Simulation summary

When an In atom (neighbours O at 2.05, 2.17, 2.18, 2.20, 2.32 and 2.60 Å; nearest metal Zn at 3.13 Å; 4.5 Å from the defect) at an O vacancy (charge +1; the missing O was bonded to 2 Ga and 1 Zn; nearest metals Ga at 1.8 Å, Ga at 1.8 Å, Zn at 2.2 Å, Ga at 3.2 Å and In at 3.4 Å) in amorphous InGaZnO4 of low density (5.24 g/cm³) is calculated with LAK on r2SCAN geometries (remark: not checked against measurements; a learned potential made the glass; the isotropic part lacks core polarization; this form is never the stable one in HSE06), the A_iso(¹¹⁵In) is 77.0 MHz, the principal ¹¹⁵In hyperfine coupling constant of least magnitude is 75.0 MHz, the intermediate-magnitude principal value of the ¹¹⁵In hyperfine tensor is 75.0 MHz and the principal value of A(¹¹⁵In) with the largest magnitude is 82.0 MHz.